Calculated properties

K2NpS4 (I4/mmm); r2SCAN+rVV10; electrons per atom (filled shells, K 3p) 6.0; band centre from the valence band top (filled shells, K 3p) -13.19 eV; electrons per atom (filled shells, Np 6d) 2.9; electrons per atom (filled shells, Np 5f) 4.0; band centre from the valence band top (filled shells, Np 5f) -1.43 eV; electrons per atom (filled shells, S 3p) 4.5